Computed values

Compound & Symmetry & Functional & Remark & Elastic Debye temperature [K] \\
\hline
ordered TiIn$_{0.5}$Al$_{0.5}$ & P4/mmm & PBEsol & - & 434.9 \\
ordered RaZr$_{0.5}$Ti$_{0.5}$O$_3$ & Fm-3m & PBEsol & - & 487.7 \\
strontium carbonate & Ama2 & PBEsol & - & 316.2 \\
AgGaMgTe$_3$ & Cm & HSE03 & - & 181.7 \\
Hf$_2$O$_2$PbS$_4$Sr & Imm2 & r²SCAN & - & 299.1 \\
AlZnZr & I4mm & PBEsol & - & 327.7 \\
CsF$_7$Sc$_2$ & Cmmm & PBEsol & - & 437.6 \\
SrCaPtAl & R3m & PBEsol & - & 138.3 \\
ordered RbIn$_{0.5}$Ga$_{0.5}$H$_2$ & Amm2 & PBEsol & - & 198.5 \\
Rh3PtGa2 & P2/m & HSE06 & - & 357.7 \\
ZnScGaSe$_3$Te & P1, #1 & PBEsol & - & 165.8 \\
HfO$_3$Zn & R3c & r²SCAN & - & 463.4 \\
HfTa2NbC4 & Pmm2 & PBEsol & - & 620.5 \\
ordered Mo$_{0.5}$W$_{0.5}$Au$_4$ & Cmmm & PBEsol & - & 207.8 \\
AgBiCl$_6$Li$_2$ & R3 & PBEsol & - & 180.0 \\
SrGeF & R-3m & SOGGA11 & doubtful: it relaxed to a cell whose proportions differ from the given one's by over 8% & 275.3 \\